With r2SCAN, we obtain for the (10-2) surface of BiTa3O9 [P2_1/m] a valence band maximum below the vacuum level of 6.92 eV.
With r2SCAN+rVV10, we obtain for the (011) surface of LaLuSe3 [Cmcm] a valence band maximum below the vacuum level of 5.93 eV.
With r2SCAN+rVV10, we obtain for the (001) surface of TaReO6 [P2_1] a valence band maximum below the vacuum level of 7.93 eV.
With r2SCAN, we obtain for the (10-1) surface of NaCu2O4 [P2/c] a valence band maximum below the vacuum level of 5.94 eV.
With r2SCAN, we obtain for the (210) surface of ZnGeSe3 [P222_1] a valence band maximum below the vacuum level of 5.88 eV.
Calculations on the (001) surface of NaCaSiTe3 [C2/m] with r2SCAN yield a valence band maximum below the vacuum level of 4.01 eV.
Calculations on the (110) surface of Be3WN4 [I-42m] with r2SCAN yield a valence band maximum below the vacuum level of 6.87 eV.
With r2SCAN+rVV10, we obtain for the (11-20) surface of ordered In0.5Al0.5As [R3m] a valence band maximum below the vacuum level of 5.32 eV.
Calculations on the (11-20) surface of HoGaO3 [P63cm] with r2SCAN (remark: 4f levels left out) yield a valence band maximum below the vacuum level of 6.19 eV.
With r2SCAN, we obtain for the (501) surface of Be5Ge2Si3N10 [C222] a valence band maximum below the vacuum level of 6.29 eV.
With r2SCAN+rVV10, we obtain for the (001) surface of Mg2CoN2 [Cmme] a valence band maximum below the vacuum level of 4.59 eV.
Calculations on the (110) surface of Cu3NbO4 [I-42m] with r2SCAN yield a valence band maximum below the vacuum level of 5.55 eV.
With r2SCAN, we obtain for the (110) surface of Sc2GeO5 [Pnnm] a valence band maximum below the vacuum level of 7.31 eV.
With r2SCAN, we obtain for the (010) surface of ZnBe2O3 [Cmc2_1] a valence band maximum below the vacuum level of 6.74 eV.
With r2SCAN, we obtain for the (001) surface of Ag2ScAlHf2Se8 [P222_1] a valence band maximum below the vacuum level of 5.90 eV.
With r2SCAN, we obtain for the (100) surface of Mg2TiO4 (magnesium orthotitanate) [Pnma] a valence band maximum below the vacuum level of 5.90 eV.